Simulation summary

At the MACE-MPA-0 (machine-learned potential) level, cubic Hf3VN4 [#221] (with the lattice vectors of Hf3TiN4) shows a bulk modulus of 257 GPa.
According to PBE, cubic TaIr3 [#221] (with the lattice vectors of FeIr3) has a density of states within about 0.2 eV of the Fermi level of 0.326 states/eV per atom, a mean Fermi velocity of 6.613 10⁵ m/s, a shear modulus (Hill average) of 267.3 GPa, a Young's modulus (Hill average) of 671.6 GPa, an elastic constant C11 of 716.6 GPa and an elastic constant C12 of 330.3 GPa.
At the SevenNet-0 (machine-learned potential) level, rhombohedral Hf2Ti2VN5 [#160] shows a volume of 10 Å³ per atom.
At the HSE06@PBE level, w-BN [P63mc] (-1% uniaxial strain along [1-100]) shows a theoretical band gap of 6.5 eV. As measured, unstrained BN (hexagonal, P63/mmc) has a band gap of 6.0 eV.